* MgMnB2O5 [P-1], at 300 K: r2SCAN+U lattice thermal conductivity within one 100 nm grain (a) 4.9 W/(m K), lattice thermal conductivity within one 100 nm grain (b) 3.8 W/(m K), lattice thermal conductivity within one 100 nm grain (c) 3.1 W/(m K)